Simulation summary

crystal  space group  functional  DOS near EF (about ±0.2 eV) [states/eV per atom]
InPtZn  Imma, no. 74  r²SCAN  0.288